Simulation summary

[LDA] Rb₂LiSb in Cmcm (remark: doubtful: it includes the strain energy of another functional's geometry): ΔEf = -0.49 eV per atom
[r²SCAN+SOC] Ti₅Ru₃ in P4/mmm: density of states N(E) averaged over approximately EF ± 0.2 eV = 0.680 states/eV per atom
[r2SCAN] Fe2NiB in Pnma, (100) surface, 7.9 Å film: density of states N(E) averaged over approximately EF ± 0.2 eV = 0.597 states/eV per atom, degree of spin polarisation around EF = -39.23 %, largest single-site spin moment (m_max) = 2.955 Bohr magnetons
[HSEsol] BaCoP₂O₇ in P1̄, Sb at the P position (site 2 of 2), 1 in 8: calculated largest energy gap near the Fermi level = 4.177 eV, calculated gap between the highest occupied and lowest unoccupied levels = 4.177 eV, total spin magnetic moment of the cell = 12 Bohr magnetons, largest single-site spin moment (m_max) = 2.687 Bohr magnetons